DFT results

Calculations on silver zinc phosphate (I-4) with r2SCAN yield a formation energy of -1.81 eV per atom. With r2SCAN, we obtain for PbZn2O3 (Immm) a formation energy of -1.38 eV per atom. Calculations on Cs2Cu2ZrTe4 (C2) with PET-OMAD-S (machine-learned potential) yield a formation energy of -0.63 eV per atom. With LDA, we obtain for FePtO3 (R-3) (remark: not the ground state; doubtful: it includes the strain energy of another functional's geometry) a formation energy of -1.00 eV per atom. Calculations on Ti2TaAl (P4/mmm) with MACE-MPA-0 (machine-learned potential) yield a formation energy of -0.21 eV per atom. Calculations on K3SbO4 (Imm2) with SevenNet-l3i5+D3(BJ) (machine-learned potential) yield a formation energy of -1.59 eV per atom. With PET-OMat-S (machine-learned potential), we obtain for Pt3AgRu4 (P2/m) a formation energy of 0.11 eV per atom. Calculations on Ga6AlN3Sb4 (R3m) with PBEsol yield a formation energy of 0.14 eV per atom. With OFR2, we obtain for Mo2Sb3 (R-3c) (remark: doubtful: it includes the strain energy of another functional's geometry) a formation energy of 0.21 eV per atom. As measured, Nb2O5 (phase not stated) has a formation enthalpy of -1939 kJ/mol (298 K). Calculations on niobium pentoxide (Pmma) with LDA (remark: doubtful: it includes the strain energy of another functional's geometry) yield a formation energy of -3.01 eV per atom. With PET-OMat-S (machine-learned potential), we obtain for PdNi3Sn3 (Cm) a formation energy of -0.21 eV per atom. With SevenNet-0 (machine-learned potential), we obtain for Ge3Nb3N4O6 (Amm2) a formation energy of -1.23 eV per atom.